* rhombohedral Co3RuSi8 (#166), at 4 GPa: LAK calculated bandgap energy 0.00 eV
* low-cristobalite gallium orthophosphate: GGA-PBE structural energy difference relative to the P3121 form -5.33 meV/atom
* CsNiCl3-type caesium cadmium bromide: GGA-PBE effective mass of electrons 0.32 m0
* trigonal Sn2TiS5Se (#156), +2.25% uniaxial strain along [0001]: PBE+D3(BJ) avg. transverse strain ε_T -0.175 %